Computed values

GGA-PBEsol predicts that rock-salt AlN co-doped with 4.17 at.% Mg and 2.08 at.% V (cation basis) (stress-free, Al$_{45}$Mg$_{2}$VN$_{48}$ SQS supercell, one configuration) (remark: not checked against measurements) has a lattice constant a of 4.059 Å.

harmonic transition-state theory on rev-vdW-DF2 predicts that the reaction Ru(EtCp)(dmpd)* → Ru(cyclo[C(CHCH3)CHCHCHCH])(dmpd)* + H* on Ru(0001) precovered with 7.5 NH per nm² (1.59 nm² cell, dmpd: 2,4-dimethylpentadienyl) (remark: this method missed its lab check on clean surfaces' barriers; may be too fast, as any rise to the separated fragments isn't counted) has a log10 of the forward rate constant in s⁻¹ (200 °C) of 4.8, a log10 of the forward rate constant in s⁻¹ (300 °C) of 6.1 and a log10 of the forward rate constant in s⁻¹ (400 °C) of 7.0.

r2SCAN+rVV10 gives the reaction Si2H6(g) → Si2H5* + H* (dissociative adsorption) at the two atoms of one dimer (bare Si and bare Si) on clean Si(001)-2x1 (2.36 nm² supercell) (remark: this method missed its lab check on barriers) an activation barrier (from the adsorbed state) of 0.17 eV, a transition-state energy (relative to the separated reactants) of -0.46 eV, a reverse barrier of 2.08 eV and an overall barrier (largest rise from any state to a later one) of 0.17 eV.

DD-r2SCAN gives Al on Si's site in HfSiO4 (space group I41/amd) (net spin 2 μB at charge +1 and 1 μB at charge 0) (remark: the same atoms are lower as another defect) a transition level above valence band (+1/0) of 0.98 eV and a transition level below conduction band (+1/0) of 7.60 eV.

transition-state theory on rev-vdW-DF2//r2SCAN+rVV10 predicts that bis(ethylcyclopentadienyl)ruthenium adsorbed on H-passivated 4H-SiC(0001) with one H atom per top-layer Si (surface cell area 0.98 nm²) (remark: not checked against measurements; crowded by its periodic images; on the hexagonally stacked one of this polytype's two terraces) has a Arrhenius activation energy of molecular desorption (250 °C) of 0.52 eV, a log10 of the rate constant of molecular desorption in s⁻¹ (150 °C) of 10.5, a log10 of the rate constant of molecular desorption in s⁻¹ (250 °C) of 11.8, a log10 of the rate constant of molecular desorption in s⁻¹ (350 °C) of 12.6 and a log10 of the rate constant of molecular desorption in s⁻¹ (450 °C) of 13.1.

r2SCAN on r2SCAN+rVV10 geometries gives the reaction Si-O + NH3 → Si-NH2 + H-O of one molecule with one Si-O bond in amorphous Al$_{2}$SiO$_{5}$ network (one typical site, d(Si–O) = 1.61 Å, ∠Si–O–Al = 150°, attacked Si coordination 4 O, leaving O coordination 1 Si + 1 Al) (remark: not checked against measurements; a learned potential made the glass; other bonds change too; the search is unsure in glasses with a metal) an energy of the molecule beside the bond before it reacts (relative to the free gas and the empty glass) of 1.70 eV.

ωB97M-V//r2SCAN+rVV10 predicts that the reaction Al* + 3 F* + 3 HCOOH(g) → Al vacancy + Al(HCOO)3(g) + 3 HF(g) at a top Al atom (originally bonded to 3 O and 3 F) on (0001) surface of fluorinated α-Al$_{2}$O$_{3}$, 15.3 F atoms/nm² (1.37 nm² supercell) (remark: r2SCAN+rVV10 missed its lab check on which materials etch) has an overall reaction energy per atom removed of 4.48 eV.

r²SCAN predicts that the recoil ejection of HfF from the surface of fluorinated monoclinic HfO2(001), with 7.6 bridging F per nm² (kick along the outward normal to the group HfF as a whole with ligands that it shared with its neighbours, which has 4 Hf-O, 1 Hf-F and 1 F-Hf bonds to the surface and whose Hf lies 1.13 Å below the highest atom, 1.06 nm² cell at 0 K) has a mean length of its Hf-O bonds to the surface (before the kick) of 2.05 Å, a length of its Hf-F bond to the surface (before the kick) of 2.12 Å, a length of its F-Hf bond to the surface (before the kick) of 2.12 Å, a Hf-F bond length within the group (before the kick) of 2.08 Å, a total Bader charge of the group (before the kick) of 1.90 e and a Bader charge of the kicked Hf (before the kick) of 2.63 e.